DFT results

## ordered Sn$_{0.5}$Ge$_{0.5}$F$_{3}$ in C2/c
HSE results
calculated least direct gap: 5.86 eV
calculated band gap with spin-orbit coupling: 5.82 eV
calculated least direct gap with spin-orbit coupling: 5.82 eV

## Cs3SrCu2(SCN)7 in I-42m
r²SCAN results
electron effective mass: 3.10 electron masses

## Y6RuI10 in P-1
r²SCAN+rVV10 results
elastic constant (C45): 1.7 GPa
elastic constant (C46): -0.8 GPa
elastic constant (C56): -0.5 GPa

## BiRhTeO$_{6}$ in P$\bar{3}$1c
r²SCAN results
mean Bader basin volume (Bi): 17.8 Å³
mean Bader basin volume (Rh): 11.9 Å³
mean Bader basin volume (Te): 8.9 Å³
mean Bader basin volume (O): 13.3 Å³

## B2 ScIr
r²SCAN results
calculated band gap: 0.00 eV

## LaMnInSe3 in P21/m
r²SCAN results
mean spins with what they induce (Mn): 4.85 μB

## antiperovskite Fe$_{3}$PtN
r²SCAN results
permittivity at 633 nm (ε1): 3.2
permittivity at 633 nm (ε2): 19

## Rh$_{3}$Sn in I4/mmm
r²SCAN results
electrons per atom (filled shells, Rh 4d): 8.3
band centre from the Fermi level (filled shells, Rh 4d): -2.67 eV
electrons per atom (filled shells, Sn 5s): 1.3
band centre from the Fermi level (filled shells, Sn 5s): -8.59 eV
electrons per atom (filled shells, Sn 5p): 2.6
band centre from the Fermi level (filled shells, Sn 5p): -4.39 eV